Simulation summary

Crystal & Symmetry & System & Functional & Remark & Result \\
\hline
ordered OsGe0.25Si0.75 & R3 & under biaxial strain of +3% in the (11-20) plane, other dimensions fixed & PBEsol & - & energy relative to the unstrained cell 37.03 meV/atom; mean in-plane stress, positive in tension 13.60 GPa \\
LuLaIr6B4 & P6/mmm & +3% axial strain in the [0001] direction & PBE & doubtful & energy relative to the unstrained cell 10.01 meV/atom \\
kesterite CZTS & - & +0.5% axial strain in the [001] direction & PET-OMat-S (machine-learned potential) & - & energy relative to the unstrained cell 0.073 meV/atom; uniaxial stress, positive in tension 0.236 GPa \\
zincblende gallium nitride & - & +3% equibiaxial strain in (110) & Stillinger-Weber (force field) & - & energy relative to the unstrained cell 24.68 meV/atom; mean in-plane stress, positive in tension 11.22 GPa \\
hafnium trisulfide & P21/m & +1.5% equibiaxial strain in (001) & PBE+D3(BJ) & - & energy relative to the unstrained cell 3.942 meV/atom; mean in-plane stress, positive in tension 2.177 GPa \\
Sc4AlN5 & Immm & +4.5% biaxial strain in the (001) plane, other dimensions held & PBEsol & - & energy relative to the unstrained cell 65.53 meV/atom; mean in-plane stress, positive in tension 20.11 GPa \\
GaAl2AsSb2 & P3m1 & -0.75% equibiaxial strain in (0001) & r²SCAN & - & energy relative to the unstrained cell 1.473 meV/atom; mean in-plane stress, positive in tension -1.058 GPa \\
Sr2ZrSnO6 & I4/m & -2% equibiaxial strain in (110) & PBEsol & - & energy relative to the unstrained cell 12.20 meV/atom; mean in-plane stress, positive in tension -7.496 GPa \\
Bi8Te9 & R-3m & +1.5% axial strain in the [11-20] direction & PBE+D3(BJ) & - & energy relative to the unstrained cell 1.060 meV/atom; uniaxial stress, positive in tension 0.675 GPa \\
Mg2Sc2AlGaO8 & Pm & +1.6% uniaxial strain along [100] & PET-OMat-S (machine-learned potential) & - & energy relative to the unstrained cell 1.611 meV/atom; uniaxial stress, positive in tension 2.838 GPa \\
ordered Hg0.5Zn0.5Cl2 & - & two-dimensional (2D) nanosheet, uniaxial strain of +3% in the sheet plane, transverse to the shortest primitive vector, no Poisson relaxation & PBE & - & energy relative to the unstrained cell 2.772 meV/atom; uniaxial stress, positive in tension 0.750 N/m \\
LiF2H & R-3m & -2% equibiaxial strain in (0001) & SCAN & - & energy relative to the unstrained cell 2.918 meV/atom; mean in-plane stress, positive in tension -2.168 GPa \\
α-quartz SiO2 & P3221 & -1% biaxial strain in the (0001) plane & non-SCC DFTB (tight binding) & - & energy relative to the unstrained cell 0.606 meV/atom; mean in-plane stress, positive in tension -0.789 GPa \\
GeSi14C & P3m1 & +0.8% uniaxial strain along [11-20] & GFN1-xTB (tight binding) & doubtful: the cells may differ in a second way, such as a distortion that only some of them made, so their differences needn't come from the stated change & energy relative to the unstrained cell -0.280 meV/atom; uniaxial stress, positive in tension 0.498 GPa \\
RuPdGe2 & P21 & under biaxial strain of +2.4% in the (001) plane, other dimensions fixed & MACE-MPA-0 (machine-learned potential) & - & energy relative to the unstrained cell 13.68 meV/atom; mean in-plane stress, positive in tension 5.677 GPa \\
CdZrCSe & P3m1 & uniaxially strained by +2% along [0001], zero transverse strain & SevenNet-l3i5 (machine-learned potential) & - & energy relative to the unstrained cell 1.674 meV/atom; uniaxial stress, positive in tension 1.071 GPa \\